HSE run on L12 PdCu3 [Pm-3m], at 3 GPa (remark: without LO-TO splitting) finished: top zone-centre optical mode = 238 cm^-1
BEEF-vdW run on HfSn2S4Se2 [P-3m1] finished: formation energy = -0.79 eV/atom
SevenNet-0 (machine-learned potential) run on Ta3PtN [Pm-3m], on the lattice of V3PtN finished: lowest q = 0 optical phonon frequency ν_opt (minus sign if imaginary) = -52.80 cm^-1
GGA-PBEsol run on TaCo2Ni [P4/mmm] finished: c12 = 175.8 GPa, c13 = 202.4 GPa, c33 = 381.9 GPa, c44 = 176.6 GPa, maximum atom-resolved spin moment = 0.398 Bohr magnetons, Hill-averaged Poisson ratio = 0.273
SevenNet-0 (machine-learned potential) run on Ba2O5I [C2] finished: Voigt–Reuss–Hill shear modulus = 12.43 GPa, Hill Young's modulus E_H = 33.89 GPa, Hill-averaged Poisson ratio = 0.364, longitudinal wave velocity of the polycrystalline aggregate = 3.549 km s⁻¹, polycrystalline shear wave velocity = 1.643 km s⁻¹, Θ_D (elastic) = 197.5 K
PET-OMat-S (machine-learned potential) run on LaIrSb [P63/mmc] finished: lowest q = 0 optical phonon frequency ν_opt (minus sign if imaginary) = -27.80 cm^-1
vdW-DF-cx run on TiMoS3Se [P3m1], +2.25% strain applied along the [11-20] axis finished: average volume per atom = 18.9 Å³/atom
r²SCAN run on SrNbF7 [P2_1/m] finished: theoretical density = 4.423 g cm⁻³, average nearest-neighbor distance = 2.013 Å, cell parameter a = 4.872 Å, b = 7.215 Å, lattice parameter c = 6.716 Å, conventional unit cell angle β = 94.33 °
AM05+SOC run on SrIrFeB2 [I-4m2] finished: electronic density of states near the Fermi level (within about 0.2 eV) = 0.712 states/eV per atom, maximum atom-resolved spin moment = 0.517 Bohr magnetons, highest atom-resolved orbital moment m_L in absolute value = 0.024 Bohr magnetons
r²SCAN run on Cs3RbCu2P2 [Pm] (remark: doubtful) finished: total (electronic + ionic) dielectric constant = 12.5
r2SCAN0 run on W4Se5Te3 [P3m1], +2% strain applied along the [1-100] axis finished: computed energy band gap = 1.54 eV
PET-MAD-S 1.6 (machine-learned potential) run on TaSc2Ru3 [P4/mmm], on the lattice of TaTi2Ru3 finished: lowest q = 0 optical phonon frequency ν_opt (minus sign if imaginary) = 94.55 cm^-1
PET-OMat-S (machine-learned potential) run on SrBaSi [P42/mmc] finished: bulk elastic modulus = 24 GPa
DD-RSH-CAM run on orthorhombic SiS2, +1.5% strain applied along the [100] axis finished: computed energy band gap = 5.17 eV
HSE run on half-Heusler LiAlSi finished: computed energy band gap = 0.49 eV
WC run on half-Heusler TaRhSn finished: computed minimum direct band gap = 1.380 eV
GGA-PBEsol run on InScTe [P4/nmm] finished: electronic density of states near the Fermi level (within about 0.4 eV) = 0.757 states/eV per atom, max. Γ phonon freq. (computed cell) = 254.1 cm^-1
HISS run on VNb5 [Cmmm], at 7.5 GPa (remark: doubtful: it relaxed to a cell whose proportions differ from the given one's by over 8%) finished: computed energy band gap = 0.00 eV
GGA-PBEsol run on Mg2Sc6O [Fm-3m] finished: Hill-averaged Poisson ratio = 0.232, longitudinal wave velocity of the polycrystalline aggregate = 6.375 km s⁻¹, polycrystalline shear wave velocity = 3.764 km s⁻¹, Θ_D (elastic) = 455.2 K
HSE run on PdAu2InSb2 [P-4m2] finished: computed energy band gap = 0.00 eV
r²SCAN run on KRbMg2Bi2 [P4mm] finished: theoretical density = 4.699 g cm⁻³, average nearest-neighbor distance = 3.235 Å, cell parameter a = 4.932 Å, lattice parameter c = 8.588 Å, mean distance d_avg of the 9 nearest atoms from the Rb site = 3.833 Å
HSE run on Ag3AlGa2Se6 [P31m] finished: computed energy band gap = 1.07 eV
GGA-PBEsol run on Ta2VGe6 [C222] finished: average volume per atom = 15.3 Å³/atom
SOGGA11 run on Ca10CuAg [I4/mmm], under biaxial strain of +2.4% in the (110) plane finished: electronic density of states near the Fermi level (within about 0.4 eV) = 1.087 states/eV per atom, strain energy per atom = 4.321 meV per atom, average in-plane stress (σ_xx + σ_yy)/2 (tensile > 0) = 0.830 GPa